Calculated properties

- tetragonal LiIn5S4Se4 in P-42m, tetragonal, -1% uniaxial strain along [110]: HSE06 theoretical lowest direct bandgap 2.109 eV
- LuS2 in P21/c: r²SCANh theoretical lowest direct bandgap 2.305 eV